Simulation summary

r²SCAN gives an O atom (bonded to 1 Ga and 2 Zn at 1.80 to 1.97 Å) in amorphous InGaZnO4 (cooled at 270 K/ps) (defect-free, quenched sample 8) (remark: such values missed their lab check; a learned potential made the glass) a quadrupole coupling C_Q of ¹⁷O of 4.55 MHz and a field-gradient asymmetry η of 0.81.